Calculated properties

Task: estimate the r2SCAN+rVV10 result for one Ne atom in amorphous phase of Al2O3 (at rest in the deepest energy well of a single cell, centered 2.51 Å from the closest atom of the undisturbed matrix, with a closest contact of 2.57 Å between Ne and O) (remark: a learned potential made the glass).
Answer: harmonic wavenumber of the guest with the glass held still (highest mode) 220 cm-1, harmonic wavenumber of the guest with the glass held still (2nd highest mode) 180 cm-1 and harmonic wavenumber of the guest with the glass held still (3rd highest mode) 140 cm-1

Task: estimate the HSE06 (relaxed in HSE06) result for the O-site N dopant in amorphous InGaZnO (In/Ga/Zn = 1/1/4) (O site, first shell in the undefected cell: 2 Ga at 1.84, 1.88 Å + 2 Zn at 2.02, 2.25 Å) (remark: a learned potential made the glass; not checked against measurements, and a related check on crystals missed; one site in one model; includes a lasting rearrangement of the glass).
Answer: reaction energy of filling the O vacancy (negative if favourable) (from ½N2, charge 0 when empty and -1 when filled, Fermi level at the conduction band minimum) 0.11 eV and reaction energy of filling the O vacancy (negative if favourable) (from ½N2, charge +2 when empty and -1 when filled, Fermi level at the conduction band minimum) -0.20 eV

Task: estimate the r2SCAN+rVV10 with PBEsol's Born charges and ε∞ result for anatase TiO2 with 1 Zr for Ti in 8 formula units (stress-free, space group P-42m, the ideal anatase cell's axes a ≤ b, single domain at 0 K and fixed strain) (remark: this method missed its lab check).
Answer: mean static permittivity 61.3, static permittivity along a 79.0, static permittivity along b 79.0 and static permittivity along c 25.8

Task: estimate the PBEsol ΔSCF on r2SCAN geometries result for a F-on-N substitution paired with a F-on-N substitution in hexagonal GaN (charge +2, atom: Ga with 2 N at 1.92 to 1.93 Å, 1 F at 2.03 Å and 1 Ga at 2.45 Å, 1.6 Å from the defect) (remark: such values missed their lab check, which had only other elements).
Answer: core-level Ga 2p binding-energy shift (relative to the perfect crystal) 0.97 eV

Q: What does RPBE ΔSCF on r2SCAN+rVV10 geometries give for a Ge atom (in F3Ge; bonded to 3 F, and to Cu of the surface) of reacted GeF4 (split into F3Ge (on Cu) and F (on Cu)) on clean Cu(111) (areal coverage of 1.14 per square nanometer) (remark: not checked against measurements; a 3p hole stands in for the 3d one; other products may be lower)?
A: The core-level Ge 3d5/2 binding-energy shift (relative to Ge bonded to 4 F in gaseous GeF4, after adding the adsorbate-free surface's work function) is -5.72 eV.

Task: estimate the r2SCAN+rVV10 result for a single Y atom on unsupported monolayer hexagonal BN with a one-ring, six-atom pore (at its final position after adsorption) (remark: this method missed its lab check).
Answer: distance from the sheet's mid-plane 0.00 Å

Q: What does r2SCAN+rVV10 give for Be-substituted rocksalt MgO (2 Be_Mg per 16-f.u. cell) (single quasirandom P1 structure, (001) thin film at a biaxial misfit strain of +1%, pseudocubic lattice parameters a ≤ b) (remark: not checked against measurements)?
A: The lattice constant a is 4.205 Å, the lattice constant b is 4.221 Å, the lattice constant c is 4.138 Å, the volume per formula unit is 18.36 Å³ and the largest deviation of a cell angle from 90° is 0.6 degrees.

Q: What does transition-state theory on rev-vdW-DF2//r2SCAN+rVV10 give for (cyclopentadienyl)tris(dimethylamido)zirconium adsorbed on clean W(110) (supercell area 1.13 nm², p_gas = 10 Pa) (remark: this method missed its lab check on desorption; crowded by its periodic images; the adsorbed molecule has a nearly broken bond)?
A: The log10 of the equilibrium fractional coverage by the intact molecule, ignoring reactions (250 °C) is 0.0.

Q: What does r2SCAN give for a Zn atom (bonded to 4 O and 1 H; to 4 O without the defect; 2.10 Å from the defect) at interstitial H (charge -1; as H on metal; nearest metals Zn at 1.7 Å, In at 2.0 Å, Zn at 2.1 Å, Ga at 2.7 Å and Ga at 3.4 Å) in amorphous InGaZnO4 (cooled at 270 K/ps) (remark: not checked against measurements; a learned potential made the glass; usually not the lowest form at this charge; without the cell's charged background, about 0.2 eV higher per unit of positive charge; with the core hole its sign may differ)?
A: The initial-state Zn 1s binding-energy shift (relative to its element's mean in the defect-free film) is -0.07 eV and the initial-state Zn 1s binding-energy shift (relative to the same atom without the defect) is 0.06 eV.

Q: What does HSE06-D3(BJ)//r2SCAN+rVV10 give for the etch step *GaF3 + HCl(g) → *GaF3-Cl + H (on 1 O) (HCl splitting its H-Cl bond) on fluorinated β-Ga2O3(010), with 2.9 terminal F and 8.7 bridging F per nm² (1.37 nm² cell) (remark: the surface is metastable, as it has a lower form)?
A: The calculated gap of the thin slab with its surface states (before the step) is 4.51 eV, the highest occupied level of the slab (before the step, relative to vacuum) is -9.85 eV, the lowest unoccupied level of the slab (before the step, relative to vacuum) is -5.34 eV and the calculated gap of the thin slab with its surface states (at the transition state) is 3.28 eV.

Task: estimate the B3LYP-D4/C-PCM with 12 explicit outer waters result for [Al(SO4)(OH)(H2O)4]⁰(aq) (octahedral, singlet, ligand bound by 1 sulfuryl O; ligand, in any protonation state: sulfate).
Answer: mean bond length from Al to the ligand's sulfuryl O 1.913 Å, mean bond length from Al to hydroxide 1.832 Å, mean bond length from Al to water 1.946 Å, number of hydrogen bonds donated to the outer waters 6 and number of hydrogen bonds accepted from the outer waters 7

Task: estimate the rev-vdW-DF2//r2SCAN+rVV10 result for tricarbonyl(trimethylenemethane)ruthenium adsorbed on a full inhibitor layer of ethanethiol (bound by EtSH → C2H5S* + ½ H2; 6.3 per nm²), less one molecule per cell, on clean Ru(0001) (supercell area of 1.57 nm²) (remark: not checked against measurements).
Answer: molecular adsorption energy (negative if bound) -0.38 eV

Q: What does PBEsol give for wz-GaN with a cation-site Sc concentration of 8.33% (zero stress, one Ga44Sc4N48 special quasirandom structure (SQS))?
A: The lattice constant a is 3.210 Å and the lattice constant c is 5.197 Å.

Q: What does transition-state theory with Eckart tunneling on PW6B95-D3(BJ)//ωB97X-D3(BJ) give for the addition reaction WOF4 + HCl → W(OH)ClF4 in the gas phase (remark: not checked against measurements; may be far slower at low pressure)?
A: The log10 of the rate constant in cm³ molecule⁻¹ s⁻¹ (100 °C, high-pressure limit) is -24.3, the log10 of the rate constant in cm³ molecule⁻¹ s⁻¹ (200 °C, high-pressure limit) is -22.0, the log10 of the rate constant in cm³ molecule⁻¹ s⁻¹ (300 °C, high-pressure limit) is -20.4 and the log10 of the rate constant in cm³ molecule⁻¹ s⁻¹ (400 °C, high-pressure limit) is -19.3.

Task: estimate the r2SCAN+rVV10 result for the band of the Si-Si stretch of SiH3 bonded to Si (mixed with the motion of the slab's own bonds; Si-Si stretch of SiH2 bonded to two Si; one mode per cell) at the reacting site before the step Si2H5* → SiH* + SiH4(g) (at two bonded surface atoms (Si-Si2H5 and Si-H)) on otherwise H-covered Si(110) (1.3 nm² cell) (remark: not checked against measurements; this method's intensities are noisy on Si and Ge, and weak ones by twofold or more; less sure, as it couples to atoms that were held).
Answer: infrared intensity (per cell, field normal to the surface) 0.3 km/mol

Task: estimate the ωB97X-D3(BJ) result for gaseous Ga(MeCp)⁺ (doublet, cation of: (methylcyclopentadienyl)gallium).
Answer: zero-point energy 2.984 eV